A 2D sheet of β-MgCl2 in P-3m1 (number of layers: 2) was studied in PBE+D3(BJ), where its ⟨dNN⟩ equals 2.502 Å, its thickness excluding van der Waals radii equals 8.638 Å and its average layer-to-layer distance equals 5.876 Å.